According to LAK on r2SCAN geometries, an In atom (neighbours O at 2.05, 2.06, 2.10, 2.23 and 2.25 Å; nearest metal In at 3.24 Å; 4.91 Å from the defect) at an O vacancy (charge +1; the missing O was bonded to 2 Ga and 1 Zn; nearest metals Ga at 1.6 Å, Zn at 1.7 Å, Ga at 2.1 Å, Zn at 3.6 Å and Zn at 3.6 Å) in a-InGaZnO4 (cooling rate 3 K/ps) (remark: not checked against measurements; a learned potential made the glass; the isotropic part lacks core polarization; this form is never the stable one in HSE06) has a Fermi contact term for ¹¹⁵In of 50.6 MHz, a smallest-magnitude principal value of the ¹¹⁵In hyperfine tensor of 48.9 MHz, a ¹¹⁵In hyperfine coupling tensor principal component (intermediate in magnitude) of 49.0 MHz and an A_max(¹¹⁵In) (hyperfine principal value of largest magnitude) of 53.9 MHz.